Simulation summary

Crystal	Symmetry	System	Functional	Remark	Result
monoclinic HfO₂	-	magnesium incorporated on the hafnium sublattice, q = +1, spin 1/2, defects at 1×10²⁶ m⁻³, phonon-electron scattering omitted, mean over crystal directions	r2SCAN + T-matrix and Boltzmann transport	this method missed its lab check on dopants that give free carriers; leaves out scattering by the defect's spin or reorientation; the host's anharmonic force constants fit less well than usual; rough, as a distortion around the defect is nearly unstable	κ_lat at 300 K with the defects modeled as pure mass disorder 12.2 W/m·K
bixbyite In2O3	Ia-3	Mn on In's site, C2-symmetric In site, charge +2, 2 unpaired electrons, no free-carrier scattering	PBEsol (partly with r2SCAN force constants) + T-matrix and Boltzmann transport	the same calculation in r2SCAN missed its lab check on dopants that give free carriers; the defect's scattering is probably a little low; leaves out scattering by the defect's spin or reorientation	lattice contribution to the thermal conductivity at 300 K with 1 × 10¹⁷ defects per cm³ 12.8 W/m·K; phononic thermal conductivity at 300 K with 1 × 10¹⁸ defects per cubic centimeter 12.8 W/m·K; κ_ph (T = 300 K, n_def = 1 × 10¹⁹ cm⁻³) 12.6 W/m·K; lattice thermal conductivity (LTC) with 1 × 10^20 defects/cm^3 at T = 300 K 11.1 W/m·K; phonon heat conductivity for 1 × 10²¹ defects per cubic centimeter at 300 K 7.20 W/m·K
zinc-blende ZnSe	-	indium incorporated on the zinc sublattice, defects of charge +1, ignoring scattering from mobile carriers	HSE06 (partly with r2SCAN force constants) + T-matrix and Boltzmann transport	the same calculation in r2SCAN missed its lab check on dopants that give free carriers; the defect's scattering is probably a little low	lattice contribution to the thermal conductivity at 300 K with 1 × 10¹⁷ defects per cm³ 17.5 W/m·K; phononic thermal conductivity at 300 K with 1 × 10¹⁸ defects per cubic centimeter 17.5 W/m·K; κ_ph (T = 300 K, n_def = 1 × 10¹⁹ cm⁻³) 17.2 W/m·K; lattice thermal conductivity (LTC) with 1 × 10^20 defects/cm^3 at T = 300 K 15.3 W/m·K; phonon heat conductivity for 1 × 10²¹ defects per cubic centimeter at 300 K 9.37 W/m·K
wurtzite InN	-	tantalum incorporated on the indium sublattice, charge state +2, free-carrier scattering neglected, defect concentration 1 × 10²⁰ cm⁻³, directionally averaged	PBEsol (partly with r2SCAN force constants) + T-matrix and Boltzmann transport	the same calculation in r2SCAN missed its lab check on dopants that give free carriers; the defect's scattering is probably a little low; from a small supercell, whose images affect the defect strongly; the host's gap nearly or wholly closes in this functional	κ_L (300 K, defect IFC perturbation only) 68.2 W/m·K
2H-AlN	-	zirconium incorporated on the aluminum sublattice, orientation-averaged, defect charge -1, spin moment 2 μ_B, concentration 1·10²⁰ cm⁻³, neglecting scattering by free electrons and holes	HSE06 (partly with r2SCAN force constants) + T-matrix and Boltzmann transport	the same calculation in r2SCAN missed its lab check on dopants that give free carriers; the defect's scattering is probably a little low; leaves out scattering by the defect's spin or reorientation; from a small supercell, whose images affect the defect strongly	k_L (T = 300 K, boundary scattering length 20 nm) 25.6 W/m·K; k_L (T = 300 K, boundary scattering length 100 nm) 47.4 W/m·K; k_L (T = 300 K, boundary scattering length 1000 nm) 70.7 W/m·K
wurtzite GaN	-	copper incorporated on the gallium sublattice, neutral defect with 2 unpaired electrons, concentration 1 × 10²⁰ cm⁻³, directionally averaged	HSE06 (partly with r2SCAN force constants) + T-matrix and Boltzmann transport	the same calculation in r2SCAN missed its lab check; leaves out scattering by the defect's spin or reorientation; rough, as its electronic state depends on the k-points	κ_lat at 300 K with the defects modeled as pure mass disorder 235 W/m·K; κ_L (300 K, defect IFC perturbation only) 106 W/m·K
4H-SiC	P6₃mc	silver incorporated on the silicon sublattice, 4H polytype, hexagonal silicon site, q = -1, 2 unpaired spins, without phonon-carrier scattering, orientation-averaged	PBEsol (partly with r2SCAN force constants) + T-matrix and Boltzmann transport	the same calculation in r2SCAN missed its lab check on dopants that give free carriers; the defect's scattering is probably a little low; leaves out scattering by the defect's spin or reorientation; may not be converged in the phonon mesh; rough, as it's largely extrapolated to long waves; rough, as its electronic state depends on the k-points; the force constants are rough; sensitive to a small gap between the defect's levels	phonon heat conductivity for 1 × 10²¹ defects per cubic centimeter at 300 K 35.9 W/m·K
ZnInGaO₄	R3m	gold incorporated on the indium sublattice, ordered structure, neutral defect, directionally averaged	HSE06 (partly with r2SCAN force constants) + T-matrix and Boltzmann transport	the same calculation in r2SCAN missed its lab check; the real, disordered material conducts heat much less well	lattice contribution to the thermal conductivity at 300 K with 1 × 10¹⁷ defects per cm³ 24.6 W/m·K; phononic thermal conductivity at 300 K with 1 × 10¹⁸ defects per cubic centimeter 24.6 W/m·K; κ_ph (T = 300 K, n_def = 1 × 10¹⁹ cm⁻³) 24.1 W/m·K; lattice thermal conductivity (LTC) with 1 × 10^20 defects/cm^3 at T = 300 K 21.1 W/m·K; phonon heat conductivity for 1 × 10²¹ defects per cubic centimeter at 300 K 12.6 W/m·K
β-Si₃N₄	-	carbon incorporated on the nitrogen sublattice, 2c site of nitrogen (threefold axis), +1 charge state, off-site relaxed C, no scattering by free carriers, 1·10²⁰ defects per cm³, direction average	HSE06 (partly with r2SCAN force constants) + T-matrix and Boltzmann transport	the same calculation in r2SCAN missed its lab check on dopants that give free carriers; the defect's scattering is probably a little low; this method makes the pure crystal's conductivity far too high	k_L (T = 300 K, boundary scattering length 20 nm) 20.3 W/m·K; k_L (T = 300 K, boundary scattering length 100 nm) 45.4 W/m·K; k_L (T = 300 K, boundary scattering length 1000 nm) 91.9 W/m·K
zinc-blende Ge₀.₅Si₀.₅	-	chromium in an interstitial position, ordered structure, charge state +1, 5 unpaired electrons, free-carrier scattering neglected, defect concentration 1 × 10²⁰ cm⁻³	HSE06 (partly with r2SCAN force constants) + T-matrix and Boltzmann transport	the same calculation in r2SCAN missed its lab check on dopants that give free carriers; leaves out scattering by the defect's spin or reorientation; the real, disordered material conducts heat much less well	LTC at 300 K with the defect modelled as massless and altering only the interatomic force constants 103 W/m·K
BN	F-43m	lanthanum incorporated on the boron sublattice, defects of charge +2, ignoring scattering from mobile carriers	HSE06 (partly with r2SCAN force constants) + T-matrix and Boltzmann transport	the same calculation in r2SCAN missed its lab check on dopants that give free carriers; the defect's scattering is probably a little low; rough, as it's largely extrapolated to long waves; from a small supercell, whose images affect the defect strongly	phonon heat conductivity for 1 × 10²¹ defects per cubic centimeter at 300 K 63.0 W/m·K
diamond cubic Si	Fd-3m	substitutional nickel impurity, charge state -1, 1 unpaired electron, free-carrier scattering neglected, defect concentration 1 × 10²⁰ cm⁻³	HSE06 (partly with r2SCAN force constants) + T-matrix and Boltzmann transport	the same calculation in r2SCAN missed its lab check on dopants that give free carriers; leaves out scattering by the defect's spin or reorientation; rough, as its electronic state depends on the k-points	k_L (T = 300 K, boundary scattering length 20 nm) 11.5 W/m·K; k_L (T = 300 K, boundary scattering length 100 nm) 19.0 W/m·K; k_L (T = 300 K, boundary scattering length 1000 nm) 24.0 W/m·K
cubic BP	-	nickel incorporated on the boron sublattice, defects of charge +1, ignoring scattering from mobile carriers	r2SCAN + T-matrix and Boltzmann transport	this method missed its lab check on dopants that give free carriers; rough, as it's largely extrapolated to long waves; rough, as its electronic state depends on the k-points	phonon heat conductivity for 1 × 10²¹ defects per cubic centimeter at 300 K 33.3 W/m·K
zinc-blende InP	F-43m	W on In's site, neutral, 1 unpaired electron	HSE06 (partly with r2SCAN force constants) + T-matrix and Boltzmann transport	the same calculation in r2SCAN missed its lab check; leaves out scattering by the defect's spin or reorientation; from a small supercell, whose images affect the defect strongly	lattice contribution to the thermal conductivity at 300 K with 1 × 10¹⁷ defects per cm³ 71.6 W/m·K; phononic thermal conductivity at 300 K with 1 × 10¹⁸ defects per cubic centimeter 70.3 W/m·K; κ_ph (T = 300 K, n_def = 1 × 10¹⁹ cm⁻³) 60.9 W/m·K; lattice thermal conductivity (LTC) with 1 × 10^20 defects/cm^3 at T = 300 K 34.8 W/m·K; phonon heat conductivity for 1 × 10²¹ defects per cubic centimeter at 300 K 15.4 W/m·K
diamond-cubic Ge	Fd-3m	Nb on Ge's site, charge +1, Nb relaxed off the site, like an interstitial beside a vacancy, no free-carrier scattering	HSE06 (partly with r2SCAN force constants) + T-matrix and Boltzmann transport	the same calculation in r2SCAN missed its lab check on dopants that give free carriers; rough, as its electronic state depends on the k-points; the force constants are rough	lattice contribution to the thermal conductivity at 300 K with 1 × 10¹⁷ defects per cm³ 66.4 W/m·K; phononic thermal conductivity at 300 K with 1 × 10¹⁸ defects per cubic centimeter 65.1 W/m·K; κ_ph (T = 300 K, n_def = 1 × 10¹⁹ cm⁻³) 56.3 W/m·K; lattice thermal conductivity (LTC) with 1 × 10^20 defects/cm^3 at T = 300 K 32.7 W/m·K
rutile SnO2	P42/mnm	Mg on Sn's site, charge -1, 1 unpaired electron, no free-carrier scattering, 1e20 defects/cm³, averaged over directions	HSE06 (partly with r2SCAN force constants) + T-matrix and Boltzmann transport	the same calculation in r2SCAN missed its lab check on dopants that give free carriers; the defect's scattering is probably a little low; leaves out scattering by the defect's spin or reorientation; the change in the bonds probably reaches beyond the atoms calculated	k_L (T = 300 K, boundary scattering length 20 nm) 9.97 W/m·K; k_L (T = 300 K, boundary scattering length 100 nm) 17.1 W/m·K; k_L (T = 300 K, boundary scattering length 1000 nm) 25.7 W/m·K
beta-Ga₂O₃	C2/m	phosphorus in an interstitial position, 1 × 10²⁰ defects per cm³ in the +5 charge state, phonon-carrier scattering not included, axes chosen so that b < c < a	r2SCAN + T-matrix and Boltzmann transport	this method missed its lab check on dopants that give free carriers; the defect's scattering is probably a little low; rough, as a distortion around the defect is nearly unstable	lattice contribution to the thermal conductivity parallel to a at 300 K 6.56 W/m·K; κ_ph (∥ b, T = 300 K) 9.63 W/m·K; lattice contribution to the thermal conductivity normal to both the a and b axes at 300 K 9.13 W/m·K
ZnTe	F-43m	phosphorus incorporated on the tellurium sublattice, defects of charge -1, ignoring scattering from mobile carriers	PBEsol (partly with r2SCAN force constants) + T-matrix and Boltzmann transport	the same calculation in r2SCAN missed its lab check on dopants that give free carriers; the defect's scattering is probably a little low	lattice contribution to the thermal conductivity at 300 K with 1 × 10¹⁷ defects per cm³ 21.6 W/m·K; phononic thermal conductivity at 300 K with 1 × 10¹⁸ defects per cubic centimeter 21.5 W/m·K; κ_ph (T = 300 K, n_def = 1 × 10¹⁹ cm⁻³) 20.9 W/m·K; lattice thermal conductivity (LTC) with 1 × 10^20 defects/cm^3 at T = 300 K 16.7 W/m·K; phonon heat conductivity for 1 × 10²¹ defects per cubic centimeter at 300 K 7.22 W/m·K
zinc-blende InAs	F-43m	magnesium in an interstitial position, defect charge +2, concentration 1e20 cm⁻³, carrier-phonon scattering not included	HSE06 (partly with r2SCAN force constants) + T-matrix and Boltzmann transport	the same calculation in r2SCAN missed its lab check on dopants that give free carriers; the defect's scattering is probably a little low	k_L (T = 300 K, boundary scattering length 20 nm) 2.68 W/m·K; k_L (T = 300 K, boundary scattering length 100 nm) 5.59 W/m·K; k_L (T = 300 K, boundary scattering length 1000 nm) 11.8 W/m·K
wurtzite ZnO	-	iron in an interstitial position, 1 × 10^20 defects per cm^3, each with charge +3 and 5 unpaired electrons, no phonon scattering by free carriers	HSE06 (partly with r2SCAN force constants) + T-matrix and Boltzmann transport	the same calculation in r2SCAN missed its lab check on dopants that give free carriers; the defect's scattering is probably a little low; leaves out scattering by the defect's spin or reorientation	in-plane (⊥ c) lattice thermal conductivity at 300 K 22.7 W/m·K; κ_L ∥ c at 300 K 21.1 W/m·K
AlSb	F-43m	cobalt incorporated on the aluminum sublattice, 1 × 10^20 defects per cm^3, each with charge -1 and 3 unpaired electrons, no phonon scattering by free carriers	PBEsol (partly with r2SCAN force constants) + T-matrix and Boltzmann transport	the same calculation in r2SCAN missed its lab check on dopants that give free carriers; leaves out scattering by the defect's spin or reorientation	κ_lat at 300 K with the defects modeled as pure mass disorder 37.0 W/m·K
rutile GeO2	P42/mnm	W on Ge's site, charge +1, 1 unpaired electron, no free-carrier scattering, 1e20 defects/cm³, averaged over directions	HSE06 (partly with r2SCAN force constants) + T-matrix and Boltzmann transport	the same calculation in r2SCAN missed its lab check on dopants that give free carriers; the defect's scattering is probably a little low; leaves out scattering by the defect's spin or reorientation	k_L (T = 300 K, boundary scattering length 20 nm) 13.4 W/m·K; k_L (T = 300 K, boundary scattering length 100 nm) 22.0 W/m·K; k_L (T = 300 K, boundary scattering length 1000 nm) 32.0 W/m·K
sapphire (Al₂O₃)	-	carbon incorporated on the aluminum sublattice, charge state -1, free-carrier scattering neglected, defect concentration 1 × 10²⁰ cm⁻³, directionally averaged	HSE06 (partly with r2SCAN force constants) + T-matrix and Boltzmann transport	the same calculation in r2SCAN missed its lab check on dopants that give free carriers	κ_lat at 300 K with the defects modeled as pure mass disorder 36.5 W/m·K
zinc-blende GaAs	F-43m	interstitial Zn, charge +1, 1 unpaired electron, no free-carrier scattering, 1e20 defects/cm³	PBEsol (partly with r2SCAN force constants) + T-matrix and Boltzmann transport	the same calculation in r2SCAN missed its lab check on dopants that give free carriers; the defect's scattering is probably a little low; leaves out scattering by the defect's spin or reorientation; from a small supercell, whose images affect the defect strongly	LTC at 300 K with the defect modelled as massless and altering only the interatomic force constants 25.9 W/m·K